Simulation summary

1. KLiPdCl6 (space group P312), under biaxial strain of -2.4% in the (11-20) plane, other dimensions fixed: DFT (r2SCAN) mean distance to the nearest neighbour 2.424 Å, shortest distance from Cl to its first shell of neighbours 2.327 Å, longest distance from Cl to its first shell of neighbours 2.507 Å
2. SiGe3O8 (space group P-4), under biaxial strain of +2.4% in the (001) plane, other dimensions fixed: hybrid DFT (HSE06) mean distance to the nearest neighbour 1.690 Å, shortest distance from Si to its first shell of neighbours 1.624 Å, longest distance from Si to its first shell of neighbours 1.624 Å
3. Al2PSb (space group Pmn2_1), cell parameters taken from Ga2PSb: DFT (r2SCAN) mean distance to the nearest neighbour 2.436 Å, mean distance from the Al site to its 4 nearest neighbours 2.513 Å
4. hexagonal zinc monosulfide, uniaxial ε_[11-20] = +2.4%, ε⊥ = 0: DFT (r2SCAN) mean distance to the nearest neighbour 2.348 Å, shortest distance from S to its first shell of neighbours 2.348 Å, longest distance from S to its first shell of neighbours 2.357 Å
5. Rb2CaMgAs2 (space group P-4m2), cell parameters taken from K2CaMgAs2: DFT (r2SCAN) mean distance to the nearest neighbour 3.028 Å, mean distance from the Rb site to its 14 nearest neighbours 3.801 Å
6. Hg2SeTe (space group P3m1), uniaxial ε_[1-100] = +2.25%, ε⊥ = 0: DFT (r2SCAN) mean distance to the nearest neighbour 2.753 Å, shortest distance from Se to its first shell of neighbours 2.691 Å, longest distance from Se to its first shell of neighbours 2.767 Å
7. Lu4S4TeSe (space group C2/m), cell parameters taken from Y4S4TeSe: hybrid DFT (HSE06) mean distance to the nearest neighbour 2.738 Å, mean distance from the Lu site to its 6 nearest neighbours 2.800 Å
8. SrPtO3 (space group Imma), under biaxial strain of +2% in the (100) plane, other dimensions fixed: hybrid DFT (HSE06) mean distance to the nearest neighbour 2.129 Å, shortest distance from Pt to its first shell of neighbours 2.046 Å, longest distance from Pt to its first shell of neighbours 2.068 Å
9. Mg3Cu4Al (space group P4/mmm), cell parameters taken from Mg3Rh4Al: DFT (r2SCAN) mean distance to the nearest neighbour 2.621 Å, mean distance from the Cu site to its first shell of neighbours 2.753 Å
10. YZrCu2 (space group Amm2), on the lattice of YZrPd2: DFT (r2SCAN) mean distance to the nearest neighbour 2.748 Å, mean distance from the Cu site to its 9 nearest neighbours 2.863 Å
11. Pb3Ge11 (space group R3m), cell parameters taken from Sn3Ge11: DFT (r2SCAN) mean distance to the nearest neighbour 2.493 Å, mean distance from the Pb site to its 4 nearest neighbours 2.634 Å
12. Rb3CdH5 (space group I4/mcm), on the lattice of Cs3CdH5: DFT (r2SCAN) mean distance to the nearest neighbour 2.404 Å, mean distance from the Rb site to its first shell of neighbours 3.288 Å